DFT results

Formula; Symmetry; System; Method; Remark; γ_surf [J m⁻²]
alpha-B(10-11) surface; No. 166; thickness t = 12.0 Å; DFT-HSE06; doubtful: it includes the strain energy of another functional's geometry; 2.68